With r2SCAN, we obtain for an O atom (bonded to 1 In and 2 Ga; 3.49 Å from the defect) (the higher in shift of 2 such) at interstitial H (charge -1; as a hydroxyl; nearest metals Ga at 2.3 Å, Ga at 2.5 Å, Ga at 2.5 Å, Ga at 2.9 Å and In at 3.3 Å) in amorphous In-Ga-Zn oxide (In:Ga:Zn = 1:4:1) (remark: not checked against measurements; a learned potential made the glass; metals trap two of the electrons, and in HSE06 such forms are almost never as stable as charge +1; includes a lasting rearrangement of the glass; without the cell's charged background, about 0.2 eV higher per unit of positive charge; with the core hole its sign may differ) an initial-state O 1s binding-energy shift (relative to its element's mean in the defect-free film) of -0.13 eV and an initial-state O 1s binding-energy shift (relative to the same atom without the defect) of 0.07 eV.